Computed values

crystal & system & method & distance from the Sb atom to its nearest neighbour, Pb (charge -1) [Å] & displacement of the Sb atom from the lattice site (charge -1) [Å] \\
\hline
galena (PbS) & antimony-for-sulfur substitution & DD-RSH-CAM & 3.01 & 0.03 \\